Calculated properties

PBE run on alpha-quartz silicon(IV) oxide (remark: doubtful: it includes the strain energy of another functional's geometry) finished: ΔE relative to C2221 = 8.02 meV/atom